DFT results

P6_3mc CdBr2(0001) [4H polytype] deposited on P4mm PbTiO3(100)
functional: r2SCAN+rVV10
interfacial work of separation: 0.296 J m⁻²
d_min (film–substrate): 3.10 angstrom
interface dipole potential: -0.161 eV

Ir3Ni/amorphous ZrO2
functional: r2SCAN
remark: a learned potential made the glass; this method failed a lab check: effective work function on HfO₂
effective work function: 4.77 eV

Pnma SrCO3(101) deposited on Fm-3m BaS(100)
functional: r2SCAN+rVV10
interfacial work of separation: 0.458 J m⁻²
d_min (film–substrate): 2.65 angstrom
interface dipole potential: -0.384 eV

BeAl2O4 in Pnma
functional: r2SCAN
E_f: -3.23 eV per atom
observed: formation enthalpy -2300.8 kJ/mol (chrysoberyl, 298 K)

CaSnO3/PbTiO3 on a (001) Y0.5Bi0.5ScO3 substrate
functional: a dielectric-dependent hybrid + spin-orbit coupling
remark: this method failed a lab check: barrier for electrons
conduction band offset ΔEc (positive if lower in CaSnO3): -0.595 eV

spinel-type ZnGa2O4(001)–W(110) interface
functional: r2SCAN+rVV10
interfacial distance: 1.89 angstrom

Pm-3m CoGa(110) on R-3c Ni3C(01-12)
functional: r2SCAN+rVV10
interfacial work of separation: 3.78 J m⁻²
d_min (film–substrate): 2.26 angstrom
Φ(CoGa) − Φ(Ni3C): 0.406 eV

I4/mmm In(001)/Fm-3m Rb2PtCl6(100) stack, fit 3
functional: r2SCAN+rVV10 with HSE06 band edges
remark: this method failed a lab check: a barrier's change between two metals on one substrate
Schottky barrier to the conduction band: 0.634 eV
Schottky barrier to the valence band: 2.38 eV

F-43m YPtSb(110) on R-3m NaHoS2(10-14)
functional: r2SCAN+rVV10 with HSE06 band edges
remark: 4f levels left out
valence band offset ΔEv (positive if lower in NaHoS2): 2.67 eV
conduction band offset ΔEc (positive if lower in NaHoS2): 0.198 eV

Al0.4375Ga0.5625N/AlN on AlN(10−10)
functional: HSE06 + spin-orbit coupling
conduction band offset ΔEc (positive if lower in Al0.4375Ga0.5625N): 0.779 eV
calculated energy gap of Al0.4375Ga0.5625N: 4.33 eV
calculated energy gap of AlN: 5.64 eV

Pm-3m TiRe(110) deposited on P6_3mc AlN(11-20)
functional: r2SCAN+rVV10
remark: this method failed a lab check: work of separation
interfacial work of separation: 2.80 J m⁻²

Fm-3m KF(100) deposited on Immm CsS(010), fit 2
functional: r2SCAN+rVV10
interfacial work of separation: 0.180 J m⁻²
d_min (film–substrate): 3.03 angstrom
interface dipole potential: -0.867 eV

Fm-3m Ir(100) deposited on P-3m1 Sc2C(10-10), fit 3
functional: r2SCAN+rVV10
interfacial work of separation: 4.72 J m⁻²
d_min (film–substrate): 2.07 angstrom
Φ(Ir) − Φ(Sc2C): 2.82 eV

Fm-3m BaSe(100) on P21/c ZrO2(11-1)
functional: r2SCAN+rVV10
interfacial work of separation: 0.629 J m⁻²
d_min (film–substrate): 2.64 angstrom
interface dipole potential: -0.728 eV

Fm-3m NaCl(100) deposited on P4/nmm AgLaOS(102)
functional: r2SCAN+rVV10
interfacial work of separation: 0.670 J m⁻²
d_min (film–substrate): 2.27 angstrom
interface dipole potential: -0.590 eV

Pnma SrHfO3(010)/P-4m2 AlGaAs2(001) [zincblende (100)], fit 2
functional: r2SCAN+rVV10 with HSE06 band edges
valence band offset ΔEv (positive if lower in AlGaAs2): -2.40 eV
conduction band offset ΔEc (positive if lower in AlGaAs2): 1.59 eV